Calculated properties

Formula	Method	Remark	Thermochemical threshold energy at 0 K [eV]
gas-phase dissociative ionization e⁻ + IrCp(CO)(N2) → IrCp(N2)⁺ + CO + 2 e⁻	B2GP-PLYP-D3(BJ)//ωB97X-D3(BJ)	not checked against measurements	9.71